Relaxed structures from a DFT study of a free-standing (100) film of 6 cation layers cut from polar orthorhombic (Pca21) ZrO2; polar axis c, with 2 × (O added as a peroxide) on each face per 26 Å² cell

They can include metastable forms, forms that only their symmetry keeps from distorting, and reference structures, such as a clean host or a free molecule. Many lattices were held, and may come from another functional. Learned potentials proposed many of the starting structures, and made any amorphous part.

A film (28 O and 12 Zr atoms), relaxed in r2SCAN+rVV10:
40
Lattice="5.0622 0 0 0 5.0847 0 0 0 31" pbc="T T F"
O 0.54 4.453 6.979
O 3.041 2.906 7.725
O 1.974 1.873 7.84
O 4.919 0.146 7.989
Zr 1.323 3.76 8.71
Zr 3.692 1.361 9.047
O 4.908 2.884 9.724
O 2.357 5.059 9.953
O 2.482 2.524 10.418
O 4.777 0.433 10.726
Zr 3.744 3.837 11.395
Zr 1.309 1.293 11.642
O 0.298 3.014 12.308
O 2.671 0.039 12.658
O 2.692 2.584 13.025
O 0.277 0.477 13.39
Zr 1.341 3.835 14.031
Zr 3.726 1.297 14.313
O 4.78 3.026 14.951
O 2.376 0.044 15.323
O 2.374 2.589 15.67
O 4.778 0.478 16.042
Zr 3.73 3.842 16.685
Zr 1.33 1.295 16.96
O 0.245 2.982 17.648
O 2.681 0.052 17.946
O 2.672 2.599 18.345
O 0.273 0.423 18.655
Zr 1.322 3.849 19.371
Zr 3.748 1.289 19.579
O 4.914 2.835 20.398
O 2.494 0.003 20.531
O 2.434 2.57 21.02
O 4.93 0.271 21.21
Zr 3.75 3.899 21.971
Zr 1.173 1.434 22.195
O 2.552 0.009 23.116
O 4.441 2.244 23.126
O 0.434 3.296 23.073
O 1.835 0.879 24.021

A film (28 O and 12 Zr atoms), relaxed in r2SCAN+rVV10:
40
Lattice="5.0622 0 0 0 5.0847 0 0 0 30.2" pbc="T T F"
O 0.444 0.529 7.047
O 2.977 3.073 7.022
O 1.942 2.041 7.156
O 4.467 4.586 7.2
Zr 1.238 3.863 8.139
Zr 3.758 1.327 8.154
O 5.024 2.612 9.113
O 2.487 0.046 9.192
O 2.524 2.592 9.638
O 5.028 0.116 9.725
Zr 3.764 3.851 10.657
Zr 1.28 1.328 10.755
O 0.224 2.889 11.605
O 2.629 0.077 11.814
O 2.657 2.615 12.234
O 0.169 0.363 12.448
Zr 1.321 3.857 13.225
Zr 3.739 1.323 13.462
O 4.8 2.993 14.167
O 2.387 0.082 14.478
O 2.382 2.62 14.855
O 4.814 0.459 15.172
Zr 3.73 3.864 15.86
Zr 1.333 1.322 16.122
O 0.254 3.011 16.8
O 2.683 0.078 17.123
O 2.661 2.615 17.515
O 0.277 0.468 17.829
Zr 1.302 3.863 18.529
Zr 3.745 1.322 18.753
O 4.789 2.978 19.449
O 2.494 0.006 19.734
O 2.364 2.543 20.211
O 4.928 0.346 20.418
Zr 3.702 3.925 21.112
Zr 1.328 1.241 21.442
O 4.928 2.708 22.171
O 1.987 4.445 22.318
O 3.054 0.396 22.425
O 0.552 1.929 23.178
